Tricarbonyl(trimethylenemethane)ruthenium adsorbed on a full inhibitor layer of ethanethiol (bound by EtSH → C2H5S* + ½ H2; 6.3 per nm²) on clean (0001) facet of Ru (1.57 nm² cell, gas at 10 Pa) was studied in transition-state theory on optB88-vdW//r2SCAN+rVV10 (remark: not checked against measurements; with estimated vibrations), where its log₁₀ of the equilibrium fractional surface coverage of the undissociated molecule at 250 °C, reactions excluded equals -10.1.